First-principles data

compound & symmetry & functional & remark & mixing energy relative to Sc5InN6 and Al5InN6 in the C2/m structure [meV per atom] \\
\hline
Sc2Al3InN6 & C2/m & DFT-LDA & doubtful: it includes the strain energy of another functional's geometry & 138.3 \\